{"formula": "rhombohedral Zn3GeO4", "sg": "#160", "case": "(11-20) slab, 8.5 Å film", "xc": "r²SCAN", "E_vac − E_VBM [eV]": 5.75}
{"formula": "orthorhombic FeNiB2", "sg": "#26", "case": "(010) slab, 11.7 Å film", "xc": "PBEsol", "remark": "doubtful", "average distance from each atom to its closest neighbor [Å]": 1.929, "film thickness (nucleus to nucleus) [Å]": 10.52, "minimum nearest-neighbour distance [Å]": 1.710}